First-principles data

Task: estimate the OFR2 result for the point defect O_F (6-fold site) in Cs2NaAuF6 (space group I4/mmm, No. 139) (1 out of 18).
Answer: cell spin magnetic moment 1 Bohr magnetons and highest spin magnetic moment among all atomic sites 0.638 Bohr magnetons

Q: What does HLE16 give for the point defect As_i (q = 0) in Ba4As2ClI (space group P2/m, No. 10) (32-site supercell)?
A: The cell spin magnetic moment is 1 Bohr magnetons and the highest spin magnetic moment among all atomic sites is 0.310 Bohr magnetons.

Q: What does mBJ give for In substituting for Mg in wurtzite MgTe (space group P63mc) (1 in 18)?
A: The cell spin magnetic moment is 0.998 Bohr magnetons and the highest spin magnetic moment among all atomic sites is 0.274 Bohr magnetons.

Task: estimate the DFT-PBEsol result for the point defect Ru_Zn in zinc-blende ZnSe (space group F-43m, No. 216) (1 out of 16) (remark: doubtful: a missing or small moment may come from starting with too little spin, or none).
Answer: cell spin magnetic moment 2 Bohr magnetons and highest spin magnetic moment among all atomic sites 1.146 Bohr magnetons

Task: estimate the r²SCAN+D4 result for the point defect V_Mg (q = 0) (site 2 of 2) in Mg2Cd3ZnSe6 (space group Cm, No. 8) (36-site supercell) (remark: doubtful: the moment doesn't fit the electron count, so bands are partly filled on this k-mesh).
Answer: cell spin magnetic moment 1.413 Bohr magnetons and highest spin magnetic moment among all atomic sites 0.196 Bohr magnetons

Q: What does DFT (LDA) give for the point defect Sb_Si in full-Heusler MnCo2Si (1 out of 8) (remark: doubtful: the smearing may have much effect on the result)?
A: The cell spin magnetic moment is 40.1 Bohr magnetons.

Q: What does DFT-r2SCAN give for the point defect Ru_Zr in lanthanum zirconate pyrochlore (1 out of 8)?
A: The cell spin magnetic moment is 2 Bohr magnetons and the highest spin magnetic moment among all atomic sites is 1.382 Bohr magnetons.

Task: estimate the DFT-PBEsol result for the point defect Hf_Sr in cubic perovskite strontium metasilicate (1 out of 8) (remark: doubtful).
Answer: cell spin magnetic moment 0.222 Bohr magnetons and highest spin magnetic moment among all atomic sites 0.012 Bohr magnetons

Task: estimate the DFT-PBEsol result for the point defect Pb_P (4-fold site) in Sr2Zn2P3 (space group P-1, No. 2) (1 out of 12) (remark: doubtful).
Answer: cell spin magnetic moment 0.213 Bohr magnetons and highest spin magnetic moment among all atomic sites 0.029 Bohr magnetons

Q: What does DFT-r2SCAN give for the point defect P_O (3-fold site) in CsOsNO3 (space group Pnma, No. 62) (1 out of 12)?
A: The cell spin magnetic moment is 1 Bohr magnetons and the highest spin magnetic moment among all atomic sites is 0.417 Bohr magnetons.

Task: estimate the DFT (LDA) result for Bi substituting for Mg in MgO2 (space group Pa-3) (1 in 16).
Answer: cell spin magnetic moment 1 Bohr magnetons and highest spin magnetic moment among all atomic sites 0.483 Bohr magnetons

Q: What does r²SCAN+rVV10 give for the point defect Sb_P (site 2 of 2) in BaCoP2O7 (space group P-1, No. 2) (1 out of 8)?
A: The cell spin magnetic moment is 12 Bohr magnetons and the highest spin magnetic moment among all atomic sites is 2.639 Bohr magnetons.

Q: What does r²SCAN+rVV10 give for Nb substituting for Si in orthorhombic BeSiN2 (space group Pna21) (1 in 8)?
A: The cell spin magnetic moment is 1 Bohr magnetons and the highest spin magnetic moment among all atomic sites is 0.470 Bohr magnetons.

Q: What does DFT (LDA) give for the point defect Ni_In (site 2 of 2) in gamma-indium monoselenide (1 out of 14) (remark: doubtful)?
A: The cell spin magnetic moment is 1 Bohr magnetons.

Q: What does DFT-PBEsol give for the point defect Rh_Si in chalcopyrite magnesium silicon phosphide (1 out of 10) (remark: doubtful: the moment doesn't fit the electron count, so bands are partly filled on this k-mesh)?
A: The cell spin magnetic moment is 0.687 Bohr magnetons and the highest spin magnetic moment among all atomic sites is 0.185 Bohr magnetons.

Q: What does BEEF-vdW give for the point defect Ge_Ga in BaSr2GaO4F (space group I4/mcm, No. 140) (1 out of 4)?
A: The cell spin magnetic moment is 1.003 Bohr magnetons and the highest spin magnetic moment among all atomic sites is 0.203 Bohr magnetons.

Q: What does DFT (LDA) give for the point defect Bi_Mo (site 2 of 2) in Zn3Mo2O9 (space group P2_1/m, No. 11) (1 out of 4)?
A: The cell spin magnetic moment is 0.975 Bohr magnetons and the highest spin magnetic moment among all atomic sites is 0.203 Bohr magnetons.

Q: What does vdW-DF2 give for the point defect Ba_La in LaPbO2Cl (space group P2_1/m, No. 11) (1 out of 6)?
A: The cell spin magnetic moment is 1 Bohr magnetons and the highest spin magnetic moment among all atomic sites is 0.210 Bohr magnetons.

Q: What does HLE16 give for a neutral U vacancy in Ba2CaUO6 (space group P21/c) (40-atom cell)?
A: The cell spin magnetic moment is 5.995 Bohr magnetons and the highest spin magnetic moment among all atomic sites is 0.979 Bohr magnetons.

Task: estimate the optB86b-vdW result for the point defect Sb_Sn in tetragonal perovskite SnTiO3 (1 out of 8) (remark: doubtful).
Answer: cell spin magnetic moment 0.109 Bohr magnetons and highest spin magnetic moment among all atomic sites 0.016 Bohr magnetons

Task: estimate the PBEsol+D3(BJ) result for Pb substituting for Al (site 1 of 2) in GaAl4N2P3 (space group I-4m2) (1 in 20).
Answer: cell spin magnetic moment 0.926 Bohr magnetons and highest spin magnetic moment among all atomic sites 0.156 Bohr magnetons

Q: What does WC give for the point defect Ir_Sr in SrCu2O2 (space group I4_1/amd, No. 141) (Ir doping level: 25%)?
A: The cell spin magnetic moment is 2.993 Bohr magnetons and the highest spin magnetic moment among all atomic sites is 1.431 Bohr magnetons.

Task: estimate the DFT-PBEsol result for the point defect H_i (q = 0) in La2Y3LuO9 (space group P3m1, No. 156) (45-site supercell).
Answer: cell spin magnetic moment 1 Bohr magnetons and highest spin magnetic moment among all atomic sites 0.085 Bohr magnetons

Task: estimate the DFT-HSE06 result for Ir substituting for Al in chalcopyrite CuAlSe2 (space group I-42d) (1 in 10).
Answer: cell spin magnetic moment 2 Bohr magnetons and highest spin magnetic moment among all atomic sites 1.078 Bohr magnetons

Task: estimate the TM result for the point defect Mo_Mg in rock-salt magnesium selenide (space group Fm-3m, No. 225) (1 out of 27) (remark: doubtful: the moment doesn't fit the electron count, so bands are partly filled on this k-mesh).
Answer: cell spin magnetic moment 2.749 Bohr magnetons and highest spin magnetic moment among all atomic sites 2.140 Bohr magnetons

Q: What does vdW-DF-C09 give for the point defect Al_Ir in Cs2IrF2Br4 (space group C2/m, No. 12) (1 out of 4)?
A: The cell spin magnetic moment is 3.983 Bohr magnetons and the highest spin magnetic moment among all atomic sites is 0.774 Bohr magnetons.

Task: estimate the MS-PBEl result for the point defect In_Ge in germanium(IV) sulfide (space group I-42d, No. 122) (1 out of 16) (remark: doubtful).
Answer: cell spin magnetic moment 0.956 Bohr magnetons

Task: estimate the DFT (LDA) result for the point defect Cl_F (next to 1 Mg and 2 Mn) in MgMnF4 (space group P2_1/c, No. 14) (1 out of 24).
Answer: cell spin magnetic moment 0.000 Bohr magnetons and highest spin magnetic moment among all atomic sites 4.858 Bohr magnetons

Q: What does DFT-PBEsol give for a neutral Au vacancy (site 2 of 2) in KAuCl4 (space group P21/c) (24-atom cell)?
A: The cell spin magnetic moment is 1 Bohr magnetons and the highest spin magnetic moment among all atomic sites is 0.349 Bohr magnetons.

Task: estimate the MS1 result for the point defect Zn_Al in Mg2Al2Se5 (space group P-3m1, No. 164) (1 out of 8) (remark: doubtful: the moment doesn't fit the electron count, so bands are partly filled on this k-mesh).
Answer: cell spin magnetic moment 0.776 Bohr magnetons and highest spin magnetic moment among all atomic sites 0.148 Bohr magnetons

Q: What does DFT-r2SCAN give for the point defect S_F in K2TlGaF6 (space group R-3, No. 148) (1 out of 18)?
A: The cell spin magnetic moment is 1 Bohr magnetons and the highest spin magnetic moment among all atomic sites is 0.497 Bohr magnetons.

Task: estimate the DFT-PBEsol result for Se substituting for Al in ScAlO3 perovskite (space group Pnma) (1 in 8).
Answer: cell spin magnetic moment 1 Bohr magnetons and highest spin magnetic moment among all atomic sites 0.266 Bohr magnetons